Computed values

formula	symmetry	system	theory	remark	result
Ca2ZnGa6	C2/m	(110) surface, 5.0 Å film	GGA-PBEsol	-	E$_{vac}$ − E$_{F}$ 2.85 eV
Ca-Ga compound Ca$_{5}$Ga	P4/mmm	(110) surface plane, film 10.6 angstroms in thickness	MACE-MPA-0 (machine-learned potential)	-	surface formation energy 0.48 J/m^2
BaPdO3	C2/m	-	r2SCAN meta-GGA	doubtful	harmonic mean of the directional hole effective masses 2.420 m₀
hafnium tin oxide (HfSnO$_{4}$)	-	thin (001)-oriented layer, thickness: approx. 10 Å, indexing: ordered cell, substitution: Se for outermost O	HSEsol	-	CBM depth below vacuum 6.11 eV
VCo3Ni3	P63/m	-	r2SCAN meta-GGA	doubtful	unit-cell parameter a 6.608 angstrom; c-axis length 4.016 angstrom; ρ 8.831 g/cc; mean distance to the closest neighbouring atom 2.458 angstrom; separation of the closest pair of atoms 2.449 angstrom
lead tin selenide (Pb$_{4}$SnSe$_{5}$)	C2/m	-	r2SCAN meta-GGA	doubtful	harmonic mean of the directional hole effective masses 0.111 m₀
Pt2PdTe3Se3	P31m	-	DFT-LDA	-	DOS within ~0.4 eV of E$_{F}$ 0.356 states/eV per atom
Mg-Sc-Ni compound MgSc$_{5}$Ni$_{4}$	P4/mmm	(110) surface plane, film 6.7 angstroms in thickness	HSE06 hybrid DFT	doubtful	DOS within ~0.2 eV of E$_{F}$ 0.511 states/eV per atom
V4AuAlC2	P-6m2	-	HSE06 hybrid DFT	doubtful: it includes the strain energy of another functional's geometry	ΔH$_{f}$ -0.55 eV atom⁻¹
Ta-V-Mo compound TaV$_{8}$Mo	C2/m	-	r2SCAN meta-GGA	-	V/N 14.0 Å3/atom
strontium lead fluoride (SrPb$_{2}$F$_{6}$)	Immm	(001) surface plane, film 12.4 angstroms in thickness	GGA-PBEsol	-	CBM depth below vacuum 2.13 eV
CsZn4P2As	P4/mmm	neutral As vacancy, 32-atom cell, from the pure elements	MS0	doubtful: it includes the strain energy of another functional's geometry	E$_{form}$ 1.64 eV